DFT results

crystal & symmetry & system & theory & bulk modulus [GPa] & measured \\
\hline
AuAlS₂ & Pccm, no. 49 & - & MACE-MPA-0+D3(BJ) (machine-learned potential) & 37 & - \\
RbLiGeF₆ & P312, no. 149 & - & PET-MAD-S 1.6 (machine-learned potential) & 31 & - \\
VMo₃N₄ & P3̄m1, no. 164 & - & MACE-MPA-0 (machine-learned potential) & 406 & - \\
CaGa₂S₂Se₂ & Cccm, no. 66 & - & SevenNet-l3i5 (machine-learned potential) & 34 & - \\
Ta₂V₂CN₃ & Pmm2, no. 25 & - & PBEsol & 332 & - \\
ordered Mg₀.₅Zn₀.₅Se & Cm, no. 8 & - & PET-OMat-S (machine-learned potential) & 50 & - \\
cotunnite (lead dichloride) & - & under 4 GPa & PBEsol & 55 & PbCl2 (Pnma) at ambient pressure: bulk modulus = 34 GPa \\
YRu₂In₂C & P4/mmm, no. 123 & - & PBEsol & 150 & - \\
SnHfF₆ & Fm3̄m, no. 225 & - & PET-MAD-S 1.6 (machine-learned potential) & 65 & - \\
Mg₂Zn₄TeSSe₄ & C2/m, no. 12 & - & PET-MAD-S 1.6 (machine-learned potential) & 69 & - \\
BaSrB₂S₅ & P1, no. 1 & - & SevenNet-0 (machine-learned potential) & 20 & - \\
AgSF₆ & Fm3̄m, no. 225 & - & LDA & 65 & - \\